First-principles data

Formula; Space group; System; Method; Remark; Result; measured
ordered In0.5Al0.5Sb; R3m; biaxially strained by +0.75% in the (0001) plane; DFT (PBEsol); -; computed direct gap Eg,dir 0.368 eV; -
Ni3Pt; Pm-3m; same cell size and shape as Ni3Fe; revTPSS; -; magnetic moment per atom 0.5 μB/atom; "unstrained Ni3Pt (Cu3Au type (L1_2), ordered, Pm-3m): saturation moment per atom = 0.38 μB (annealed, ordered; extrapolated to 0 K)"
CoAu2InSn; P3m1; -; DFT (PBE); -; "volumetric mass density 10.88 g cm⁻³; mean distance to the closest neighbouring atom 2.753 angstrom; length of lattice vector a 4.501 angstrom; c 5.972 angstrom; average distance from the Sn site to its 11 nearest neighbors 3.092 angstrom"; -
chalcopyrite CuGaSe2; I-42d; biaxially strained by +0.8% in the (001) plane; DFT (PBEsol); -; "E_strain 0.672 meV atom⁻¹; ⟨σ∥⟩ (tension positive) 0.661 GPa"; -
CdZnGeO4; Imma; -; MACE-MPA-0 (machine-learned potential); -; formation energy from the elements -1.6 eV per atom; -
CdSnAs2; P-4m2; -; MACE-MPA-0 (machine-learned potential); -; Debye temperature from elastic wave velocities 165.4 K; CdSnAs2 (I-42d): Debye temperature = 234.4 K (T to 0 K)
NbSSe; -; 2D slab, +1.5% in-plane uniaxial strain perpendicular to the shortest lattice vector, other dimensions fixed; r2SCAN meta-GGA; doubtful; workfunction 5.8 eV; -
Ru2Co2NiSi10; R3m; biaxially strained by +3% in the (0001) plane; r2SCAN meta-GGA; -; computed energy gap 0.0 eV; -